compound, symmetry, system, method, calculated bandgap energy [eV]
orthorhombic La2In intermetallic, Pnma, "(010) surface plane, 8.3 Å film", GGA-PBEsol, 0.00
orthorhombic In3Al2PAs4, Imm2, "(100) surface plane, 8.3 Å film", N12-SX, 1.74
Ca2Pd2Cu, Immm, "(100) surface, 4.2 Å film", HSE, 0.00
orthorhombic rubidium potassium arsenide Rb2KAs, Cmcm, -, HSE, 0.48
Ta3W2Mo intermetallic, -, "thin (100)-oriented layer, about 8 Å thick (on the ordered crystal's own axes), with Nb for the outermost W", HSE, 0.00
rhombohedral Fe4CoGa2 intermetallic, R-3m, -, r²SCAN, 0.00
monoclinic Ca2Pd2Zn intermetallic, C2/m, -, HSE, 0.00
tetragonal calcium lanthanum cobalt arsenide CaLaCo4As4, P4/mmm, "(101) surface plane, 3.7 Å film", GGA-PBEsol, 0.00
tetragonal Zr4PdAg intermetallic, P4/mmm, -, HSE, 0.00
hexagonal titanium iridium phosphide TiIrP, P-62m, "(10-10) surface plane, 5.4 Å film", r²SCAN, 0.00
monoclinic Au2ZnAgPd4In4, Cm, -, BEEF-vdW, 0.00
monoclinic LaScZn8Ga4 intermetallic, C2/m, -, HSE, 0.00
tetragonal Rb2MgCl2Br2, I4/mmm, "(100) surface plane, 12.5 Å film", HSE, 4.89
rhombohedral Sc4AgIn2Ga intermetallic, R-3m, -, WC, 0.00
PdNiSb, F-43m, "(110) surface, 10.4 Å film", HISS, 0.00
rhombohedral PtAu3 intermetallic, R-3m, "(11-20) surface plane, 8.5 Å film", HSE, 0.00